Simulation summary

Crystal & Space group & Case & Theory & Remark & Defect formation energy [eV] \\
\hline
Sr2PtNiO6 & R-3 & neutral Sr vacancy, 40-atom cell, from the pure elements & DFT-PBEsol & - & 7.90 \\
trigonal YSc3In2N6 (yttrium scandium indium nitride) & #164 & neutral indium monovacancy (V_{In}), 36-atom supercell, elemental reference states & DFT-PBEsol & - & 5.26 \\
InAlPSb & P3m1 & neutral Al-on-Sb antisite, 36-atom cell, from the pure elements & MS-B86bl & doubtful: it includes the strain energy of another functional's geometry & 0.83 \\
SiGe & P-6m2 & neutral Ge vacancy (site 2 of 3), 36-atom cell, Ge-rich & optB88-vdW & doubtful: it includes the strain energy of another functional's geometry & 2.70 \\
monoclinic Na5InS4 (sodium indium sulfide) & #11 & neutral sodium monovacancy (V_{Na}) (site 3 of 4), 40-atom supercell, elemental reference states & DFT-r2SCAN & - & 3.24 \\
orthorhombic V4C3 (vanadium carbide) & #65 & neutral vanadium monovacancy (v_{V}) (5-fold site), 28-atom cell, V-rich growth conditions & WC & doubtful: it includes the strain energy of another functional's geometry & 5.20 \\
orthorhombic KAs (potassium arsenide) & #19 & neutral potassium monovacancy (V_{K}) (9-fold site), 32-atom cell, K-rich growth conditions & DFT-r2SCAN & - & 1.76 \\
WSn3S5Se3 & Cm & neutral W-on-Sn antisite (next to 5 S and 1 Se), 24-atom cell, from the pure elements & MACE-MPA-0 (machine-learned potential) & - & -0.30 \\
cubic SrGd2O4 (strontium gadolinium oxide) & #227 & neutral oxygen monovacancy (V_{O}), 28-atom supercell, elemental reference states & DFT-HSE06 & doubtful: it includes the strain energy of another functional's geometry & 6.46 \\
orthorhombic Y2Sc4InN7 (yttrium scandium indium nitride) & #44 & neutral scandium monovacancy (V_{Sc}) (site 2 of 4), 28-atom supercell, elemental reference states & DFT-PBEsol & doubtful & 9.59 \\
rhombohedral Sc4PdNi2Ag intermetallic & #166 & neutral scandium-on-palladium antisite (Sc_{Pd}), 32-atom supercell, elemental reference states & MACE-MPA-0 (machine-learned potential) & - & 2.67 \\
monoclinic La2RhAl4Ge2 (lanthanum rhodium aluminum germanide) & #12 & neutral interstitial hydrogen atom (H_{i}), 36-atom supercell, elemental reference states & r2SCAN+SOC & doubtful: it includes the strain energy of another functional's geometry & -0.67 \\